Calculated properties

cubic LaGeAlTiO6 in F-43m; GGA-PBEsol; minimum optical phonon frequency ω_min at the Γ point (imaginary modes negative): -202.7 cm-1
tetragonal Cd2HgSSe2 in I-4m2; GGA-PBE; minimum optical phonon frequency ω_min at the Γ point (imaginary modes negative): 25.82 cm-1